First-principles data

ZrSSe, nanosheet
functional: PBEsol
average in-plane Young's modulus Y_2D: 69.89 N/m

GeSb2Te4, sheet
functional: rev-vdW-DF2
average in-plane Young's modulus Y_2D: 82.07 N/m

SbNbC2, sheet
functional: SevenNet-l3i5 (machine-learned potential)
average in-plane Young's modulus Y_2D: 110.8 N/m

InTe, nanosheet
functional: PET-OMAD-S (machine-learned potential)
average in-plane Young's modulus Y_2D: 15.31 N/m